## film of Ti₂Se (010) on InN (101̄0)
r²SCAN+rVV10 with HSE06 band edges results
remark: this method failed a lab check: a barrier's change between two metals on one substrate
electron barrier: -0.73 eV
hole barrier: 1.41 eV

## HfN on a diamond (111) substrate
r²SCAN with HSE06 band edges results
remark: this method failed its lab check
electron barrier: 4.19 eV
hole barrier: 1.10 eV

## film of TiRe (100) on Y₆WO₁₂ (011̄2)
r²SCAN+rVV10 with HSE06 band edges results
remark: this method failed a lab check: a barrier's change between two metals on one substrate
electron barrier: 0.59 eV
hole barrier: 3.82 eV

## GaN covered by amorphous Ge₀.₉Hf₀.₁O₂
r²SCAN with hybrid band edges results
remark: a learned potential made the glass; this method failed a lab check: barrier for electrons
electron barrier: 1.203 eV

## Pm-3m Ni3Si(110) on P63/m Si3N4(10-10)
r²SCAN+rVV10 with HSE06 band edges results
remark: this method failed a lab check: a barrier's change between two metals on one substrate
electron barrier: 3.46 eV
hole barrier: 2.33 eV

## rutile-structured SiO₂ (110) covered by TiN (001)
r²SCAN+rVV10 with HSE06 band edges results
electron barrier: 3.38 eV

## BaGe on a β-Ga₂O₃ (001) substrate
r²SCAN with HSE06 band edges results
remark: this method failed its lab check
electron barrier: 0.90 eV
hole barrier: 3.29 eV

## film of BaPd (010) on MgF₂ (100)
r²SCAN+rVV10 with HSE06 band edges results
remark: this method failed a lab check: a barrier's change between two metals on one substrate
electron barrier: 1.03 eV
hole barrier: 8.60 eV

## Sc on a GaAs (110) substrate
r²SCAN with HSE06 band edges results
remark: this method failed a lab check: a barrier's change between two contacts on one III–V crystal; this method failed a lab check: a barrier's change between two nitrides or other such compounds on Si or Ge
electron barrier: 0.38 eV
hole barrier: 0.84 eV
expt.: Sc on GaAs: Schottky barrier for electrons 0.71 eV (film, 1e+16 carriers per cm³, MOCVD-grown GaAs, metal deposited in UHV, I-V)

## LaH2 on diamond(111)
r²SCAN with HSE06 band edges results
remark: this method failed its lab check
electron barrier: 4.23 eV
hole barrier: 1.07 eV

## film of Y₄C₅ (010) on Mg₂Sn (110)
r²SCAN+rVV10 with HSE06 band edges results
remark: this method failed a lab check: a barrier's change between two metals on one substrate
electron barrier: 0.11 eV
hole barrier: -0.07 eV

## CaSi on Si(111), with segregated Be
r²SCAN with HSE06 band edges results
remark: this method failed its lab check
electron barrier: 0.51 eV
hole barrier: 0.61 eV

## Pm-3m HoTl(100) on P4/ncc Sr3SiO5(101)
r²SCAN+rVV10 with HSE06 band edges results
remark: this method failed a lab check: a barrier's change between two metals on one substrate; 4f levels left out
electron barrier: 1.42 eV
hole barrier: 4.19 eV

## P63mc MoN(11-20) on P63/mmc InGaO3(0001)
r²SCAN+rVV10 with HSE06 band edges results
remark: this method failed a lab check: a barrier's change between two metals on one substrate
electron barrier: -0.33 eV
hole barrier: 3.63 eV

## ZrSiO₄ (100) covered by Zn (0001)
r²SCAN+rVV10 with HSE06 band edges results
electron barrier: 1.30 eV

## PdBi₂–1L Sb₂Te₃ interface
r²SCAN+rVV10 with HSE06 band edges results
remark: this method failed a lab check: a barrier's change between two contacts, against spectra
electron barrier: -0.23 eV
hole barrier: 0.964 eV